First-principles data

At the GGA-PBEsol level, HfPt2Cu in P4/mmm shows a directionally averaged resistivity–mean free path product of 12.41 10⁻¹⁶ Ω m², a basal-plane ρλ of 22.37 10⁻¹⁶ Ω m², a ρλ along the c-axis of 6.570 10⁻¹⁶ Ω m², a ν (Hill average) of 0.362, a longitudinal sound velocity v$_{l}$ (polycrystalline) of 4.222 km s⁻¹ and an isotropic aggregate V$_{S}$ of 1.963 km s⁻¹.

At the HSE level, AgCuZnSiSe4 in I-4 shows a computed bandgap energy of 1.93 eV.

At the DD-PBE0 level, Li$_{3}$MoO$_{3}$F$_{3}$ in R3, #146 shows a computed bandgap energy of 7.33 eV.

According to WC, Mn$_{2}$InGa in P4/mmm, #123 has a net spin moment of 1.24 Bohr magnetons per atom.

At the PET-MAD-S 1.6 (machine-learned potential) level, KTlH$_{2}$Br$_{4}$ in I422, #97 shows a modulus of rigidity (Hill average) of 7.40 GPa, a modulus of elasticity (Hill average) of 19.07 GPa, a C11 of 28.90 GPa, a C12 of 14.58 GPa, a C13 of 9.66 GPa and a C33 of 17.07 GPa.

At the DFT-LDA level, W$_{3}$GeO$_{8}$ in Immm, #71 (remark: doubtful: it includes the strain energy of another functional's geometry) shows an E$_{f}$ of -2.14 eV/atom.

According to r²SCAN, TaW$_{2}$MoN$_{4}$ in Pmm2, #25 has a ρ$_{calc}$ of 14.09 g/cc, an average nearest-neighbor distance ⟨d$_{NN}$⟩ of 2.174 Å, an a of 2.881 Å, a length of lattice vector b of 5.739 Å, a c of 4.992 Å and an average distance from the N site to its 6 nearest neighbors of 2.197 Å.

According to HSEsol, CaPtSe6 in P-1 has a computed lowest direct band-gap energy E$_{dir}$ of 1.231 eV.

According to revTPSS, CuIn$_{2}$PSe$_{2}$ in I$\bar{4}$m2, #119 (under 4 GPa pressure) (remark: doubtful: the gap is so narrow that the bands may be crossed or inverted) has a computed lowest direct band-gap energy E$_{dir}$ of 0.043 eV.

At the r²SCAN level, Sc$_{2}$AsTe in R$\bar{3}$m, #166 shows a minimum optical phonon frequency ω$_{min}$ at the Γ point (imaginary modes negative) of 123.1 cm⁻¹.

At the GGA-PBEsol level, beta-molybdenum monoboride ((001) plane strained biaxially by -1.6%) shows a density of states N(E) averaged over approximately E$_{F}$ ± 0.2 eV of 0.421 states/eV per atom, a mean Fermi velocity ⟨v$_{F}$⟩ of 6.131 10⁵ m/s, a total energy per atom referenced to zero strain of 10.46 meV atom⁻¹ and an average in-plane stress (tensile positive) of -10.59 GPa.

According to MACE-MPA-0 (machine-learned potential), La6MnZnN2 in I4/mmm (+1.2% biaxial strain in the (110) plane) (remark: without LO-TO splitting) has a highest Γ-point phonon frequency of 262 cm⁻¹.

At the HSE level, CuBiO$_{2}$ in C2/m, #12 shows an a of 11.54 Å, a length of lattice vector b of 3.586 Å, a c of 6.939 Å, a ρ$_{calc}$ of 7.140 g/cc, an average nearest-neighbor distance ⟨d$_{NN}$⟩ of 1.893 Å and an angle β between the conventional lattice vectors a and c of 99.45 °.

At the GGA-PBEsol level, Cs$_{3}$In$_{2}$I$_{5}$ in C2/m, #12 shows an E$_{f}$ of -1.22 eV/atom.

At the GGA-PBEsol level, Sn$_{2}$Ge$_{3}$ in R$\bar{3}$m, #166 (remark: without LO-TO splitting) shows a highest Γ-point phonon frequency of 259 cm⁻¹.

According to r2SCAN+rVV10, Y$_{3}$N$_{2}$ in C2/m, #12 has a density of states N(E) averaged over approximately E$_{F}$ ± 0.4 eV of 0.353 states/eV per atom.